Simulation summary

low-density a-InGaZnO4 model with ρ = 5.53 g·cm⁻³, In atom (bonded to 6 O; 2.56 Å from the defect) at interstitial H (charge -1; as a hydroxyl; nearest metals In at 2.6 Å, In at 2.7 Å, In at 2.9 Å, Ga at 3.1 Å and In at 3.3 Å); LAK on r2SCAN geometries (remark: such values missed their lab check, which had only other elements; a learned potential made the glass; metals trap two of the electrons, and in HSE06 such forms are almost never as stable as charge +1); quadrupole coupling C_Q of ¹¹⁵In -155 MHz